PBEsol predicts that orthorhombic MoVSi₂ (space group Cmmm, No. 65) (at the lattice parameters of TiVSi₂) has a density of states at the Fermi energy of 0.828 states/eV per atom and an average Fermi velocity of 4.681 10⁵ m/s.
r2SCAN gives monoclinic CdCu₃O₄ (space group Pm, No. 6) (under biaxial strain of +3.6% in the (001) plane, other dimensions fixed) a density of states at the Fermi energy of 0.667 states/eV per atom.
vdW-DF-C09 predicts that TaNbN2 (space group P-6m2) (at 6 GPa) has a density of states at the Fermi energy of 0.181 states/eV per atom and an average Fermi velocity of 4.672 10⁵ m/s.
r2SCAN predicts that B2 VMn (ε_biax = -3% in the (001) plane) has a density of states at the Fermi energy of 0.260 states/eV per atom, an average Fermi velocity of 6.078 10⁵ m/s, an E(ε) − E(0) of 40.91 meV atom⁻¹ and a mean in-plane stress σ∥ (positive = tensile) of -19.18 GPa.
PBEsol predicts that niggliite (PtSn) (-1% strain applied along the [112̄0] axis) has a density of states at the Fermi energy of 0.371 states/eV per atom, an average Fermi velocity of 9.844 10⁵ m/s, an E(ε) − E(0) of 0.327 meV atom⁻¹ and a uniaxial stress (tension positive) of -0.436 GPa.
PBE gives rhombohedral Tl₂CS (space group R3̄m, No. 166) a density of states at the Fermi energy of 0.542 states/eV per atom and an average Fermi velocity of 6.125 10⁵ m/s.
PBEsol predicts that Ni2AgSn (space group Fm-3m) (+1.6% biaxial strain in the (111) plane) has a density of states at the Fermi energy of 0.566 states/eV per atom, an average Fermi velocity of 6.212 10⁵ m/s, an E(ε) − E(0) of 6.332 meV atom⁻¹ and a mean in-plane stress σ∥ (positive = tensile) of 4.386 GPa.
PBEsol predicts that epsilon-tantalum nitride (space group P6̄2m, No. 189) has a density of states at the Fermi energy of 0.092 states/eV per atom.
LDA predicts that trigonal TiSSe (space group P3̄m1, No. 164) (at the lattice parameters of MoSSe) has a density of states at the Fermi energy of 0.449 states/eV per atom.
rev-vdW-DF2 gives trigonal ordered TiSe₀.₅Te₁.₅ (space group P3m1, No. 156) a density of states at the Fermi energy of 0.287 states/eV per atom, a modulus of rigidity (Hill average) of 13.29 GPa, a Young's modulus E in the Hill approximation of 35.18 GPa, an elastic constant C11 of 82.77 GPa, an elastic constant C12 of 30.56 GPa and an elastic constant C13 of 17.21 GPa.
PBE predicts that trigonal PtAu₃Bi₂Sn₂ (space group P3m1, No. 156) (pressure: 2 GPa) has a density of states at the Fermi energy of 0.432 states/eV per atom.
r2SCAN gives Ti2Fe4SnC (space group P4/mmm) (-2.4% biaxial strain in the (100) plane) a density of states at the Fermi energy of 0.052 states/eV per atom, an E(ε) − E(0) of 17.79 meV atom⁻¹ and a mean in-plane stress σ∥ (positive = tensile) of -10.72 GPa.
PBEsol gives hcp aluminum a density of states at the Fermi energy of 0.418 states/eV per atom and an energy relative to fcc of 34.45 meV atom⁻¹.
r2SCAN+D3(BJ) gives SnSb2O4 (space group R-3m) (at 1 GPa) a density of states at the Fermi energy of 0.167 states/eV per atom.
PBEsol+D3(BJ) predicts that SbGa2AlP4 (space group P-4m2) has a density of states at the Fermi energy of 0.445 states/eV per atom.
PBE predicts that rhombohedral LiVSe₂ (space group R3̄m, No. 166) (pressure: 2 GPa) has a density of states at the Fermi energy of 1.395 states/eV per atom, an average Fermi velocity of 0.861 10⁵ m/s, a spin polarisation in the vicinity of the Fermi level of 100 % and a largest atomic spin magnetic moment of 1.795 Bohr magnetons.